Q: What does DFT (r2SCAN) give for InAs (F-43m) with Mg on 3.7% of the In sites (6.6×10²⁰ cm⁻³) (periodic array of neutral dopants, at the undoped r2SCAN+rVV10 lattice) (remark: not checked against measurements)?
A: The (E_VBM − E_F)_SOC − (E_VBM − E_F)_noSOC for the rigid-band pristine host with the same number of holes is 0.097 eV.

Task: estimate the DFT (r2SCAN) result for substitutional Ge on the Ga site at the (0001) extrinsic stacking fault in gallium nitride (GaN) (P6₃mc) (in the q = +1 charge state) (remark: not checked against measurements).
Answer: dopant segregation energy at the site closest to the fault plane, taken from the side of the polar fault with the lower dopant energy, negative values meaning segregation is favored 0.099 eV and minimum segregation energy over sites near the planar fault, for the side of the polar fault on which the defect has the lower energy, negative if bound to the fault 0.014 eV

Q: What does optB88-vdW//r2SCAN+rVV10 give for the reaction Hf(NMe2)4 → Hf(NMe2)3* + NMe2* (Hf(NMe2)4 = tetrakis(dimethylamido)hafnium) at a full inhibitor layer of ethanethiol (bound by EtSH → C2H5S* + ½ H2; 6.1 per nm²) on bare W(110) (1.48 nm² cell) (remark: not checked against measurements; from a constrained structure, not a true saddle; the inhibitors move aside, over an unknown barrier)?
A: The saddle-point energy relative to the isolated reactants is 3.37 eV, the transition-state energy relative to the adsorbed state is 4.07 eV and the transition-state energy difference between the inhibited and uninhibited surfaces (inhibited − uninhibited, each at its best site) is 6.33 eV.

Q: What does DFT-PBEsol give for the Σ5 (310)[001] symmetric tilt grain boundary in rutile SnO2 (remark: not checked against measurements)?
A: The γ_GB is 1.016 J m-2.